Simulation summary

1. cubic Y2O3, Cu at the Y position (Cu_{Y}), charge +2, spin 1, on the Y site with 6 O at a mean 2.28 Å, about C1 symmetry, nucleus: Cu with 4 O at 1.85 to 1.90 Å, part of the defect, 3.05 Å from the atom with the most spin: PBEsol on HSE06 geometries (remark: transition-metal guests' couplings missed their lab check; a lower, rearranged state exists) ⁶³Cu isotropic hyperfine constant -0.97 MHz, anisotropic part (A∥ − A_iso)/2 of the ⁶³Cu hyperfine interaction 6.89 MHz
2. ZrSi2 (Cmcm), Sb at the Si position (Sb_{Si}), most favorable crystallographically distinct site, rich conditions limited only by the pure elements or spontaneous vacancies, no other intermetallics or compounds included: optB86b-vdW on r2SCAN geometries (remark: not checked against measurements) heat of solution of bulk antimony at the Zr-rich limit -0.13 eV, heat of solution of bulk antimony at the Si-rich limit 0.87 eV
3. wurtzite AlN (P63mc), C on N's site next to Ga on Al's site, charge 0, spin 1/2, about C1 symmetry, nucleus: C with 1 Ga at 1.93 Å and 3 Al at 1.94 to 2.04 Å, part of the defect and with the most spin: DD-PBE0 on HSE06 geometries ¹³C Fermi contact term a 22.3 MHz, anisotropic ¹³C HFC A_aniso (A∥ = A_iso + 2A_aniso) 55.8 MHz, Voronoi spin population of the atom 0.614 electrons
4. reaction Ni(tmeda)Cl2* → NiCl2* + tmeda* on Al/Ni-terminated NiAl(110) precovered with 21.9 Ni per nm², 1.64 nm² cell, tmeda: tetramethylethylenediamine: harmonic transition-state theory on RPBE//rev-vdW-DF2 (remark: may include the slab's own magnetism; the program warned about an electronic state; an adsorbed state may be short-lived; the path may rise further; only an estimate, as no saddle converged; may be too fast, as any rise to the separated fragments isn't counted; may be bound too weakly, as this method favours another spin) lg(k_fwd/s⁻¹) at 200 °C 13.0, lg(k_fwd/s⁻¹) at 300 °C 13.1, lg(k_fwd/s⁻¹) at 400 °C 13.1